DFT results

formula & space group & functional & formation energy [eV/atom] \\
\hline
hexagonal LaAu₂Al₃ & No. 191 & r2SCAN meta-GGA & -0.71 \\
monoclinic CsRu(SO₄)₂ & No. 12 & r2SCAN meta-GGA & -1.50 \\
tetragonal Co₂NiZnC & No. 123 & r2SCAN meta-GGA & 0.03 \\
trigonal AgPbMnBr₆ & No. 149 & r2SCAN+U+rVV10 & -0.82 \\
hexagonal CaPd₃Ga₂ & No. 191 & r2SCAN meta-GGA & -0.81 \\
tetragonal Eu₂BrClF₂ & No. 99 & r2SCAN meta-GGA & -3.39 \\
monoclinic La₂Fe₁₂P₇ & No. 6 & r2SCAN meta-GGA & -0.50 \\
hexagonal La₃NiRh₂Sn₃ & No. 189 & r2SCAN meta-GGA & -0.85 \\